DFT results

clean GaN(10-10), reaction N2H4(g) → NH2* + NH2* (dissociative adsorption; NH2 goes to the Ga atom and NH2 to the N atom) at two top atoms that face each other across a trough (bare Ga and bare N), 1.32 nm² cell by r2SCAN+rVV10 -> R(N-Ga) in the transition-state geometry, new bond 1.98 angstrom, TS distance between the two N atoms that become bonded 1.99 angstrom, R(N-N) in the transition-state geometry, bond broken 1.96 angstrom, lower bound on the imaginary mode frequency at the first-order saddle point 420 cm⁻¹